{"compound": "an isolated pair of neutral Zn and Au atoms", "system": "lowest electronic state found, spin-unrestricted", "method": "scalar-relativistic Hartree-Fock", "remark": "unlike r2SCAN's", "net number of unpaired spins (0.9 Å apart)": 3, "net number of unpaired spins (1 Å apart)": 3}
{"compound": "isolated neutral La–Au atom pair", "system": "lowest electronic state found, spin-unrestricted", "method": "scalar-relativistic ωB97M-V", "remark": "unlike r2SCAN's", "net number of unpaired spins (0.8 Å apart)": 4, "net number of unpaired spins (2.2 Å apart)": 0.00, "net number of unpaired spins (2.4 Å apart)": 0.00}
{"compound": "an isolated pair of neutral Co and Rh atoms", "system": "lowest electronic state found, spin-unrestricted", "method": "scalar-relativistic MP2", "remark": "less sure, as one determinant describes the pair poorly; unlike r2SCAN's", "net number of unpaired spins (1.4 Å apart)": 0.00, "net number of unpaired spins (1.6 Å apart)": 0.00, "net number of unpaired spins (1.8 Å apart)": 0.00}
{"compound": "isolated neutral H–Au atom pair", "system": "lowest electronic state found, spin-unrestricted", "method": "scalar-relativistic r2SCAN", "net number of unpaired spins (1.3 Å apart)": 0.00}
{"compound": "isolated neutral Ne–Fe atom pair", "system": "lowest electronic state found, spin-unrestricted", "method": "scalar-relativistic CCSD(T)", "remark": "unlike r2SCAN's", "net number of unpaired spins (0.25 Å apart)": 0.00}
{"compound": "an isolated pair of neutral Mn and I atoms", "system": "lowest electronic state found, spin-unrestricted", "method": "scalar-relativistic LDA", "remark": "unlike r2SCAN's", "net number of unpaired spins (0.4 Å apart)": 0.00, "net number of unpaired spins (1.2 Å apart)": 2, "net number of unpaired spins (2.2 Å apart)": 4}
{"compound": "isolated neutral Li–Y atom pair", "system": "lowest electronic state found, spin-unrestricted", "method": "scalar-relativistic ωB97M-V", "remark": "unlike r2SCAN's", "net number of unpaired spins (0.4 Å apart)": 2}
{"compound": "isolated neutral Ar–Te atom pair", "system": "lowest electronic state found, spin-unrestricted", "method": "scalar-relativistic r2SCAN", "net number of unpaired spins (0.6 Å apart)": 4, "net number of unpaired spins (0.7 Å apart)": 4, "net number of unpaired spins (0.8 Å apart)": 4, "net number of unpaired spins (0.9 Å apart)": 2, "net number of unpaired spins (1 Å apart)": 0.00, "net number of unpaired spins (1.1 Å apart)": 0.00}
{"compound": "isolated neutral Xe–Au atom pair", "system": "lowest electronic state found, spin-unrestricted", "method": "scalar-relativistic r2SCAN", "net number of unpaired spins (2.8 Å apart)": 1}
{"compound": "isolated neutral P–Ti atom pair", "system": "lowest electronic state found, spin-unrestricted", "method": "scalar-relativistic LDA", "remark": "unlike r2SCAN's", "net number of unpaired spins (1.4 Å apart)": 1, "net number of unpaired spins (1.5 Å apart)": 1}
{"compound": "isolated neutral B–Ar atom pair", "system": "lowest electronic state found, spin-unrestricted", "method": "scalar-relativistic r2SCAN", "net number of unpaired spins (0.7 Å apart)": 3, "net number of unpaired spins (0.8 Å apart)": 1, "net number of unpaired spins (0.9 Å apart)": 1, "net number of unpaired spins (1 Å apart)": 1, "net number of unpaired spins (1.1 Å apart)": 1, "net number of unpaired spins (1.2 Å apart)": 1}
{"compound": "isolated neutral K–Rb atom pair", "system": "lowest electronic state found, spin-unrestricted", "method": "scalar-relativistic Hartree-Fock", "remark": "unlike r2SCAN's", "net number of unpaired spins (0.9 Å apart)": 4}
{"compound": "isolated neutral S–Mn atom pair", "system": "lowest electronic state found, spin-unrestricted", "method": "scalar-relativistic Hartree-Fock", "remark": "unlike r2SCAN's", "net number of unpaired spins (0.7 Å apart)": 1, "net number of unpaired spins (0.9 Å apart)": 3, "net number of unpaired spins (1 Å apart)": 5}
{"compound": "an isolated pair of neutral Mo atoms", "system": "lowest electronic state found, spin-unrestricted", "method": "scalar-relativistic PBE0", "remark": "unlike r2SCAN's", "net number of unpaired spins (0.5 Å apart)": 0.00, "net number of unpaired spins (0.7 Å apart)": 0.00}
{"compound": "isolated neutral H–Os atom pair", "system": "lowest electronic state found, spin-unrestricted", "method": "scalar-relativistic r2SCAN", "net number of unpaired spins (0.07 Å apart)": 3, "net number of unpaired spins (0.1 Å apart)": 3, "net number of unpaired spins (0.125 Å apart)": 3, "net number of unpaired spins (0.15 Å apart)": 3, "net number of unpaired spins (0.2 Å apart)": 3, "net number of unpaired spins (0.25 Å apart)": 3}
{"compound": "isolated neutral Ar–Ru atom pair", "system": "lowest electronic state found, spin-unrestricted", "method": "scalar-relativistic ωB97M-V", "remark": "unlike r2SCAN's", "net number of unpaired spins (0.4 Å apart)": 0.00, "net number of unpaired spins (1 Å apart)": 0.00, "net number of unpaired spins (2.2 Å apart)": 2}
{"compound": "isolated neutral S–Cl atom pair", "system": "lowest electronic state found, spin-unrestricted", "method": "scalar-relativistic r2SCAN", "net number of unpaired spins (1.6 Å apart)": 1, "net number of unpaired spins (1.8 Å apart)": 1}
{"compound": "isolated neutral P–Ta atom pair", "system": "lowest electronic state found, spin-unrestricted", "method": "scalar-relativistic r2SCAN", "remark": "spin-contaminated, so the true ground state's may differ", "net number of unpaired spins (1.2 Å apart)": 2, "net number of unpaired spins (1.5 Å apart)": 0.00, "net number of unpaired spins (1.6 Å apart)": 0.00, "net number of unpaired spins (1.8 Å apart)": 0.00, "net number of unpaired spins (2 Å apart)": 0.00}
{"compound": "Re (free atom, neutral)", "system": "lowest spin-unrestricted state found", "method": "scalar-relativistic r2SCAN", "remark": "lacks spin-orbit coupling, which matters here", "net number of unpaired spins": 5}
{"compound": "an isolated pair of neutral H and Zr atoms", "system": "lowest electronic state found, spin-unrestricted", "method": "scalar-relativistic CCSD(T)", "remark": "unlike r2SCAN's", "net number of unpaired spins (0.35 Å apart)": 3, "net number of unpaired spins (0.4 Å apart)": 3, "net number of unpaired spins (0.6 Å apart)": 1, "net number of unpaired spins (0.7 Å apart)": 1, "net number of unpaired spins (1.2 Å apart)": 1, "net number of unpaired spins (1.3 Å apart)": 1}
{"compound": "isolated neutral Mn–Cd atom pair", "system": "lowest electronic state found, spin-unrestricted", "method": "scalar-relativistic Hartree-Fock", "remark": "unlike r2SCAN's", "net number of unpaired spins (2 Å apart)": 7, "net number of unpaired spins (2.2 Å apart)": 7}
{"compound": "isolated neutral La–Ir atom pair", "system": "lowest electronic state found, spin-unrestricted", "method": "scalar-relativistic Hartree-Fock", "remark": "unlike r2SCAN's", "net number of unpaired spins (0.6 Å apart)": 2, "net number of unpaired spins (0.9 Å apart)": 2}
{"compound": "isolated neutral Ru–Au atom pair", "system": "lowest electronic state found, spin-unrestricted", "method": "scalar-relativistic r2SCAN", "remark": "spin-contaminated, so the true ground state's may differ", "net number of unpaired spins (0.45 Å apart)": 3}
{"compound": "isolated neutral Ne–Zr atom pair", "system": "lowest electronic state found, spin-unrestricted", "method": "scalar-relativistic PBE0", "remark": "unlike r2SCAN's", "net number of unpaired spins (1.1 Å apart)": 2, "net number of unpaired spins (1.2 Å apart)": 2, "net number of unpaired spins (1.3 Å apart)": 2, "net number of unpaired spins (1.4 Å apart)": 2, "net number of unpaired spins (1.5 Å apart)": 2, "net number of unpaired spins (2 Å apart)": 2}
{"compound": "an isolated pair of neutral He and Zn atoms", "system": "lowest electronic state found, spin-unrestricted", "method": "scalar-relativistic PBE0", "remark": "unlike r2SCAN's", "net number of unpaired spins (0.5 Å apart)": 0.00}
{"compound": "isolated neutral Be–Tl atom pair", "system": "lowest electronic state found, spin-unrestricted", "method": "scalar-relativistic CCSD(T)", "remark": "unlike r2SCAN's", "net number of unpaired spins (1.8 Å apart)": 1}
{"compound": "an isolated pair of neutral Ba and Re atoms", "system": "lowest electronic state found, spin-unrestricted", "method": "scalar-relativistic Hartree-Fock", "remark": "unlike r2SCAN's", "net number of unpaired spins (0.4 Å apart)": 3, "net number of unpaired spins (1.8 Å apart)": 3}
{"compound": "isolated neutral Ga–W atom pair", "system": "lowest electronic state found, spin-unrestricted", "method": "scalar-relativistic r2SCAN", "net number of unpaired spins (0.35 Å apart)": 1, "net number of unpaired spins (0.4 Å apart)": 1, "net number of unpaired spins (0.45 Å apart)": 1, "net number of unpaired spins (0.5 Å apart)": 1, "net number of unpaired spins (0.6 Å apart)": 1, "net number of unpaired spins (0.7 Å apart)": 1}
{"compound": "isolated neutral Co–Tl atom pair", "system": "lowest electronic state found, spin-unrestricted", "method": "scalar-relativistic r2SCAN", "remark": "spin-contaminated, so the true ground state's may differ", "net number of unpaired spins (1.5 Å apart)": 0.00}
{"compound": "isolated neutral S–Ge atom pair", "system": "lowest electronic state found, spin-unrestricted", "method": "scalar-relativistic Hartree-Fock", "remark": "unlike r2SCAN's", "net number of unpaired spins (0.3 Å apart)": 2}
{"compound": "isolated neutral Ge–I atom pair", "system": "lowest electronic state found, spin-unrestricted", "method": "scalar-relativistic PBE0", "remark": "unlike r2SCAN's", "net number of unpaired spins (0.7 Å apart)": 1}
{"compound": "isolated neutral Mn–Zr atom pair", "system": "lowest electronic state found, spin-unrestricted", "method": "scalar-relativistic r2SCAN", "net number of unpaired spins (0.6 Å apart)": 1, "net number of unpaired spins (0.7 Å apart)": 1, "net number of unpaired spins (0.8 Å apart)": 1, "net number of unpaired spins (0.9 Å apart)": 1, "net number of unpaired spins (1 Å apart)": 1, "net number of unpaired spins (1.1 Å apart)": 1}